We ran rev-vdW-DF2 on the reaction MoH2Cp2* → MoH2(cyclo[CCHCHCHCH])(Cp)* + H* on Mo(110) precovered with 10.3 CO per nm² (1.75 nm² cell) (remark: the barrier may be far too high, as the path may not begin at the reactant's lowest pose) and found that its C–H distance in the transition state, breaking bond is 1.44 Å, its TS imaginary mode frequency with a frozen slab (absolute value) is 928 cm^-1, its total net Bader charge of the adsorbed species in the TS geometry is -0.29 e and its ZPE difference between transition state and initial state is -0.15 eV.
We ran HSE06 (partly with r2SCAN force constants) + T-matrix and Boltzmann transport on Ni on Si's site in 4H-SiC [P63mc] (4H polytype, hexagonal (h) Si site, charge -2, 2 unpaired electrons, no free-carrier scattering, averaged over directions) (remark: the same calculation in r2SCAN missed its lab check on dopants that give free carriers; the defect's scattering is probably a little low; leaves out scattering by the defect's spin or reorientation; from a small supercell, whose images affect the defect strongly) and found that its lattice heat conductivity for 1 × 10¹⁷ defects per cubic centimetre at room temperature is 468 W m-1 K-1, its phonon thermal conductivity at room temperature and a defect density of 1 × 10¹⁸ cm⁻³ is 440 W m-1 K-1, its κph (T = 300 K, n_def = 1 × 10¹⁹ cm⁻³) is 339 W m-1 K-1 and its 300 K lattice thermal conductivity at a defect density of 1E20 cm-3 is 180 W m-1 K-1.
When N₂H₄ on a-HfO₂ with 6.7 F per nm² (non-dissociative adsorption, θ = 0.84 nm⁻²) is calculated with r2SCAN+rVV10 (remark: one small patch, and a learned potential made the glass; the surface is metastable, as it has a lower form; a bond of the surface opens), the shortest N_ads–Hf_surf bond distance is 2.46 Å, the closest H···F hydrogen-bonding contact, adsorbate N-H as donor is 1.98 Å, the largest change in N–N bond distance upon adsorption is 0.021 Å and the largest Δd(N-H) on adsorption is 0.008 Å.
When the gas-phase dissociation Pd(NH2)(acac)⁻ → Pd(acac) + NH2⁻ (acac: acetylacetonato) is calculated with ωB97M-V//ωB97X-D3(BJ) (remark: not checked against measurements), the fragmentation energy at 0 K is 3.02 eV.